DFT (PBEsol) run on pyrite-type ruthenium disulfide (Pa-3, cubic), at p = 3 GPa finished: me* = 0.33 mₑ
DFT (PBEsol) run on cubic lead titanate (PbTiO3) (Pm-3m, cubic), same cell size and shape as PbHfO3 (remark: doubtful) finished: me* = 0.75 mₑ
GLLB-SC run on rhombohedral InGaO3 (R-3, rhombohedral), (0001) biaxial strain, ε∥ = +2.4%, ε⊥ = 0 finished: me* = 0.23 mₑ
PBE+D3(BJ) run on orthorhombic BAl2PAs2 (Imm2, orthorhombic) finished: me* = 0.35 mₑ